First-principles data

According to LDA, AlB$_2$N$_2$P (P3m1, no. 156) (remark: doubtful: the k-mesh, or the interpolation on it, may be too coarse) has a N(E) within ~0.4 eV of E$_F$ of 0.068 states/eV per atom.
At the r²SCAN+D3(BJ)-ATM+SOC level, the (110) surface of ZrTi3V2C6 (C2/m) (8.7 Å film) shows a calculated bandgap of 0.0 eV.
At the r2SCAN level, a neutral vacancy on the indium sublattice (next to 2 As and 2 P) in In$_5$P$_2$AsSb$_2$ (Cm, no. 8) (30-site supercell) shows a calculated largest energy gap near the Fermi level of 0.293 eV and a calculated HOMO-LUMO energy gap ΔE$_{HL}$ of 0.000 eV.
According to HSE06, a (110) slab of MnCo$_4$Ga$_5$ intermetallic (P4/mmm, no. 123) (5.9 Å thick) (remark: doubtful: it includes the strain energy of another functional's geometry) has a surface energy of 0.8 J m⁻².